r2SCAN with semicore states run on non-crystalline In–Ga–Zn oxide with [In]:[Ga]:[Zn] = 3:2:1, O atom (bonded to 2 In and 1 Ga at 1.86 to 2.13 Å), melt-quench model no. 7, without defects (remark: such values missed their lab check; a learned potential made the glass) finished: electric quadrupole coupling constant C_Q of the O-17 nucleus = 5.59 MHz
r2SCAN+rVV10 run on OH-terminated α-cristobalite SiO₂(101) with 4.9 OH nm⁻² as single silanols, reaction O-Si(OEt)3* + N2H4 → O-Si(OEt)2(NHNH2)* + EtOH (co-reactant's ligand exchange; following O-H* + Si(OEt)4 → O-Si(OEt)3* + EtOH; the grafted Si is bonded to one O of the surface), in-plane supercell area of 1.63 nm² (remark: charges from the smooth valence density) finished: net charge on the reacting Si atom from Bader analysis of the transition state = 3.19 e, net charge on the reacting N atom from Bader analysis of the transition state = -1.12 e
r²SCAN run on non-crystalline In–Ga–Zn oxide with [In]:[Ga]:[Zn] = 2:1:2, O atom (bonded to 3 In and 1 Ga; 3.29 Å from the defect) at an O vacancy (charge 0; the missing O was bonded to 2 In and 1 Ga; nearest metals In at 1.5 Å, In at 2.0 Å, Ga at 2.1 Å, Ga at 3.2 Å and Zn at 3.4 Å) (remark: such values missed their lab check; a learned potential made the glass) finished: electric quadrupole coupling constant C_Q of the O-17 nucleus = 3.22 MHz, EFG asymmetry parameter η = 0.50
LAK on r2SCAN+rVV10 geometries run on antimony-doped 2H-WS₂ (P63/mmc) at a doping level of 7.7×10²⁰ atoms/cm³ (2.08% S-site substitution), bulk layered host at its undoped r2SCAN+rVV10 lattice constants, regularly spaced neutral dopants, without spin-orbit effects (remark: the same calculation in HSE06 missed its lab check) finished: theoretical doping-induced band gap change between the host-like band edges = -0.082 eV
PBEsol run on iridium(111) carrying a quarter monolayer of oxygen in fcc hollows, (2×2), band of the bend of CH bonded to two C, Ir and Pt (the 3rd highest in wavenumber of 4 such; one mode per cell) at the reacting site after the step Pt(MeCp)Me3 → C9H15Pt* + H* (Pt(MeCp)Me3 dissociates at a C-H bond of the ring's methyl), in-plane cell area of 1.0 nm² (remark: not checked against measurements; the product may have lower forms) finished: out-of-plane IR intensity per cell = 1.4 km/mol
r²SCAN run on a-Ga-Zn-O (cation ratio Ga:Zn = 1:2), O atom (bonded to 1 Ga and 3 Zn; 3.90 Å from the defect) at an O vacancy holding one H (charge -1; as H on metal; the missing O was bonded to 1 Ga and 3 Zn; nearest metals Zn at 1.7 Å, Ga at 1.9 Å, Zn at 1.9 Å, Zn at 2.0 Å and Zn at 3.5 Å) (remark: such values missed their lab check; a learned potential made the glass; it may ionize in a larger cell; metals trap two of the electrons, and in HSE06 such forms are almost never as stable as charge +1) finished: electric quadrupole coupling constant C_Q of the O-17 nucleus = 2.80 MHz, EFG asymmetry parameter η = 0.59
PBEsol run on β-Si₃N₄(0001) with 6.0 NH₂/nm² and 6.0 NH/nm², band of the scissor of NH2 bonded to Si (5 modes per cell) at the reacting site before the step N-H* + Hf(NEtMe)4 → N-Hf(NEtMe)3* + HNEtMe, in-plane cell area of 1.5 nm² (remark: not checked against measurements; rough, from few k-points) finished: total in-plane IR intensity per cell (both components added) = 42 km/mol
LDA on r2SCAN+rVV10 geometries run on ferroelectric Pca2_1 Hf₀.₅Zr₀.₅O₂(001) film sandwiched between W(110) electrodes under short-circuit conditions, 8 cation planes, ordered alloy, bcc W strained to fit the film, single-domain abrupt model, P vs cubic fluorite, top-interface electrode layer of Ti instead of W, P↑ toward the top (remark: the same calculation in HSE06 missed its lab check; a band edge is near the Fermi level in r2SCAN+rVV10, so carriers may spill into the film; electrons in the film probably pin an interface's barrier) finished: electron barrier height for polarization directed away from the interface = 1.09 eV, n-type SBH (polarization into the interface) = 0.23 eV, hole barrier height for polarization directed away from the interface = 2.88 eV, p-type Schottky barrier with polarisation pointing towards the interface = 3.73 eV
r²SCAN run on sinoite (Si₂N₂O), pair made of an Al dopant on a Si site and an Al dopant on a Si site (Al_Si–Al_Si), most stable geometry for each charge state (remark: not checked against measurements) finished: relaxation volume ΔV_rel of the -1 charge state, Fermi energy at the valence band edge = 15.3 Å3, relaxation volume (charge state -1, electron reservoir at the CBM) = 4.7 Å3
LAK on r2SCAN geometries run on a-In-Zn-O (cation ratio In:Zn = 1:2), O atom (bonded to 1 In and 3 Zn at 1.97 to 2.37 Å), melt-quench model no. 3, without defects (remark: such values missed their lab check; a learned potential made the glass) finished: electric quadrupole coupling constant C_Q of the O-17 nucleus = 2.41 MHz
RPBE + harmonic transition-state theory on rescaled rev-vdW-DF2 geometries and vibrations run on outward diffusion of C at the Al-terminated Al3Ta(110) surface, 1.4 C atoms/nm², from its most stable site 2.15 to 5 Å deep to that up to 2.15 Å deep (remark: not checked against measurements; a whole plane shifted sideways, so it may depend on the slab's size; a lower route may have been missed) finished: log₁₀(k/s⁻¹) at 200 °C = -9.8, log₁₀(k/s⁻¹) at 300 °C = -5.8, log₁₀(k/s⁻¹) at 400 °C = -3.0
PBEsol run on Pd substituting for Al at the (112)[1-10] symmetric tilt grain boundary in θ-CuAl2, one solute atom per 0.83 nm² (remark: not checked against measurements; the fracture surfaces are metastable) finished: Δ(2γ_int) per solute atom in the Rice-Wang model, solute in the as-cleaved position (negative = embrittling) = 0.19 eV
HSE06 run on Si vacancy near the interface of pseudomorphic Si₀.₅Ge₀.₅ on Si(001), 4.8 Å into the Si from interface 1, at a site bonded to 4 Si (remark: one site in one model; this method missed its lab check) finished: isotropic Si-29 hyperfine coupling constant of the atom with the largest spin density, charge state -1 = -303.7 MHz
r2SCAN on HSE06 geometries run on baddeleyite (ZrO₂), pair made of a C dopant on an O site and a F dopant on an O site (C_O–F_O), charge 0, spin 1/2, on the O site with 4 Zr at a mean 2.21 Å and the O site with 3 Zr at a mean 2.09 Å, about C1 symmetry, nucleus: C with 4 Zr at 2.20 to 2.27 Å, part of the defect and with the most spin (remark: this charge is never the stable one; in a test radical the isotropic part was over 25% off the all-electron value) finished: carbon-13 contact hyperfine coupling = 70.4 MHz, dipolar part of the ¹³C hyperfine interaction, (A∥ − A_iso)/2 = 58.7 MHz
r2SCAN+rVV10 run on H-containing amorphous SiOCN (11 at.% H, simulated as Si₄₀O₄₀N₁₈C₁₀H₁₄), reaction Si-N + H2S → Si-SH + H-N of one molecule with one Si-N bond, one typical 1.74 Å Si–N bond, bonded neighbours: 2 O and 2 N for the target Si, 3 Si for the outgoing N, whose back-bonds lie at 107° and 124° to the bond (remark: this method missed its lab check on reaction energies; the glass is a bond-switching model) finished: reaction free energy (25 °C, 1 bar of each gas) = 2.48 eV, reaction free energy (400 °C, 1 bar of each gas) = 3.14 eV, reaction free energy (900 °C, 1 bar of each gas) = 3.99 eV
r2SCAN on PBEsol geometries run on Al3Ti (space group I4/mmm), antisite disorder, D022 structure, long-range order parameter 0.50, where 1 is ordered and 0 random, begun with parallel moments (remark: a cell changed shape, which a film might not allow; this functional tends to overestimate metals' moments; relaxed without spin) finished: magnetic moment magnitude averaged over atoms = 0.01 μB, highest absolute value of the atom-resolved magnetic moments mi = 0.37 μB
r2SCAN+rVV10 run on bilayer of α-In2Se3-type Ga2Te3 (fourfold side up) on α-In2Se3-type Ga2Te3 (fourfold side down) with its upper layer shifted 5/6 of the cell's long diagonal from AbBcA AbCcA stacking, sites lettered from the bottom, anions in capitals, AbBcA BcAaB is at 1/3 (remark: not checked against measurements; a layer's own planes slip at some shifts, so it may keep its form only by symmetry) finished: energy of this stacking minus that of AbBcA BcAaB stacking = 44.68 meV per unit cell, interlayer distance between facing atomic planes = 3.566 Å
RPBE//r2SCAN+rVV10 run on initially bare Mo(100), after adsorbing 15.2 Br per nm², reaction Br(g) → Br(surface), 0.79 nm² cell (remark: r2SCAN+rVV10 missed its lab check; a rebuilt layer, which a real surface needn't reach; its electronic state is in doubt; r2SCAN+rVV10's magnetism here may be an artefact) finished: coverage-averaged reaction energy, 0 → this coverage = -2.41 eV
r2SCAN ΔSCF on r2SCAN+rVV10 geometries run on clean amorphous Al₂O₃ surface, C atom (bonded to 2 H, C and S) of intact adsorbed EtSH, adsorbed at a surface density of 0.90 × 10¹⁴ per cm² (remark: not checked against measurements; one small patch, and a learned potential made the glass; at best metastable, as a reacted form is lower) finished: ΔBE(C 1s) relative to C bonded to 2 H, C and S in gaseous C2H5SH = 0.31 eV, initial-state part of the C 1s shift (relative to C bonded to 2 H, C and S in gaseous EtSH) = 1.26 eV, final-state (screening) part of the C 1s shift (relative to C bonded to 2 H, C and S in gaseous EtSH) = -0.95 eV
HSE06-D3(BJ)//r2SCAN+rVV10 run on Si₀.₅Ge₀.₅(100)-2×1 with one H saturating the dangling bond of each dimer atom, etch step (*Ge)SiH3 + *Ge-H → *Ge + *Ge + SiH4(g) (SiH4 leaving, with a neighbour's H; once the site has reacted with 2 H2), Si site with initial Si-H bond lengths of 1.48, 1.48 and 1.49 Å and Si-Ge of 2.39 Å, cleavage of the 2.39 Å bond, 1.22 nm² surface cell (remark: r2SCAN+rVV10 missed its lab check on barriers; one random arrangement of the alloy) finished: reaction barrier = 1.57 eV
rev-vdW-DF2 run on pristine (110) surface of rutile GeO₂, ordered monolayer of the thiol C10H5F17S (R-SH → RS* + H*, R = 1H,1H,2H,2H-perfluorodecyl, H* on a surface anion), 2.24 molecules/nm², 2 per cell (remark: this kind of calculation missed its lab check; sensitive to the slab's thickness; such changes were mostly too negative) finished: coating-induced work function change Δφ from the vacuum level shift under flat-band conditions = -0.80 eV
PW6B95-D3(BJ)//ωB97X-D3(BJ) run on exit-channel complex of the gas-phase BH₂Br + AlH₃ → BH₃ + AlH₂Br ligand exchange, spin singlet (remark: not checked against measurements) finished: H(298 K) − ΣH(free reactants, 298 K) = -238.9 kJ/mol
r2SCAN on r2SCAN+rVV10 geometries run on hydroxylated hexagonal La2O3(0001), with 10.0 OH per nm², C atom (in C7H11HfN; bonded to 3 H and N; one of 2 alike) of the adsorbed product of the step O-H* + O-Hf(C5H5)(NMe2)2* → (O)2Hf(C5H5)(NMe2)* + HNMe2 (earlier: HfCp(NMe2)3 binds at O-H and loses NMe2 as HNMe2), coverage 0.83 per nm² (remark: one of several forms of this termination; the surface is metastable, as it has a lower form; the product may have lower forms) finished: atoms-in-molecules (AIM) charge on C in the ground state = 0.34 e
ωB97X-D3(BJ) run on pre-reaction complex of the gas-phase ligand exchange HfHI₃ + AlH₃ → HfH₂I₂ + AlH₂I, spin singlet finished: H-Al MBO (additional reactant–reactant bond) = 0.57, Hirshfeld fragment charge (first reactant) = -0.13 e
optB86b-vdW on r2SCAN geometries run on ZrN (space group Fm-3m), Pd migration by the vacancy mechanism, on N's site, paired with a vacancy of N (remark: the same calculation in r2SCAN missed its lab check) finished: diffusion activation energy at constant vacancy concentration = 3.38 eV
PBEsol on r2SCAN geometries run on Ta2AlC (space group P63/mmc), Ir on Al's site (remark: not checked against measurements) finished: dissolution energy of Ir with elemental bulk Ir and Al as reference states = 0.39 eV
PBEsol on rescaled r2SCAN geometries run on NiSi (space group Pnma), C interstitial defect (Cᵢ), lowest-energy site, C referenced to CH₄ with H₂ as by-product (remark: not checked against measurements) finished: E_sol (no ZPE) = 4.45 eV, ZPE-corrected solution energy (ZPE from r2SCAN) = 3.91 eV
transition-state theory with Eckart tunneling on ωB97M-V//ωB97X-D3(BJ) run on the gas-phase ligand exchange BBr3 + SiH(CH3)3 → BHBr2 + SiBr(CH3)3 (remark: not checked against measurements) finished: log10(k∞/cm³ molecule⁻¹ s⁻¹) at 100 °C = -20.6, log10(k∞/cm³ molecule⁻¹ s⁻¹) at 200 °C = -19.4, log10(k∞/cm³ molecule⁻¹ s⁻¹) at 300 °C = -18.5, log10(k∞/cm³ molecule⁻¹ s⁻¹) at 400 °C = -17.9
RPBE//r2SCAN+rVV10 run on NiCl2(10-14) with one added NiCl2 unit, reaction Ni(DME)* + 2 Cl* → NiCl2(DME)(g) (DME = 1,2-dimethoxyethane) at the added Ni atom (originally bonded to 4 Cl), 1.44 nm² cell (remark: not checked against measurements) finished: etch product desorption energy = -0.02 eV
rev-vdW-DF2 run on W_Ti in C49-TiSi₂(021) (Si termination, site depth 1.0 Å), a shortest, c intermediate, b longest axis (remark: this method missed its lab check on pure metals; the real surface would probably be partly covered by its own adatoms) finished: substitution energy E_sub (W on the Ti site, elemental solid reference states) = 1.18 eV, energy change on moving the impurity to this site from an equivalent site 4.5 Å below the surface = -0.37 eV
HSE06 on r2SCAN+rVV10 geometries run on wurtzite GaN with Ca on 8.33% of the cation sites and Nb on 4.17% of the cation sites, stress-free, one quasi-random Ga42Ca4Nb2N48 cell, uniform polarization reversal through the layered hexagonal structure finished: theoretical bandgap (at the transition state) = 2.52 eV
r²SCAN run on non-crystalline In–Ga–Zn oxide with [In]:[Ga]:[Zn] = 3:1:2, O atom (bonded to 1 In, 1 Ga and 2 Zn; 3.44 Å from the defect) at an O vacancy (charge 0; the missing O was bonded to 3 In and 1 Ga; nearest metals In at 1.9 Å, In at 2.1 Å, In at 2.3 Å, Ga at 2.9 Å and Zn at 3.3 Å) (remark: such values missed their lab check; a learned potential made the glass) finished: electric quadrupole coupling constant C_Q of the O-17 nucleus = -3.44 MHz, EFG asymmetry parameter η = 0.81